Computed values

We ran GGA-PBEsol on Zr4MnPd3 (P4/mmm) and found that its elastic stiffness constant C44 is 45.44 GPa.